compound	case	theory	remark	C_Q(¹⁷O) [MHz]
amorphous InGaZnO4	O atom (bonded to 2 In, 1 Ga and 1 Zn; 3.63 Å from the defect) at an O vacancy (charge 0; the missing O was bonded to 3 In and 1 Ga; nearest metals Ga at 1.8 Å, In at 2.0 Å, In at 2.3 Å, In at 2.6 Å and Ga at 3.6 Å)	LAK on r2SCAN geometries	such values missed their lab check; a learned potential made the glass; it may ionize in a larger cell	3.87